DFT results

HSE06 ΔSCF on r2SCAN+rVV10 geometries predicts that a Zr atom (in C2H7NOZr; bonded to O and N, and to 3 O of the surface) of the adsorbed product of the step (O)2Zr(NMe2)2* + H2O → (O)2Zr(NMe2)(OH)* + HNMe2 (earlier: Zr(NMe2)4 binds at O-H and loses NMe2 as HNMe2, then the grafted group loses NMe2 as HNMe2 to another O-H) on hydroxylated monoclinic ZrO2(-111) surface (4.5 bridging OH/nm²) (adsorbed at an areal density of 0.75/nm²) (remark: its lab check passed, but had no case like this; its calibration, in a metal, may not carry over; the product may have lower forms; less sure for a transition metal in a compound) has a Zr 3d5/2 core ionization energy (relative to the vacuum level of the surface with no adsorbate, calibrated using one experimental peak) of 185.74 eV.